Computed values

We ran r²SCAN on CoRh3O6 (space group #146) and found that its crystallographic density Dx is 7.67 g/cm^3 and its cohesive energy per atom is 4.79 eV/atom.